Computed values

Crystal, Symmetry, System, Theory, Remark, Unpaired electron count excluding 4f shells at charge -3
cubic Dy2O3 (dysprosium oxide), #206, "Ru on the Dy site, at the 8a Wyckoff position with 6 O nearest neighbours, average distance 2.28 Å", r²SCAN, the spin is unsure, 2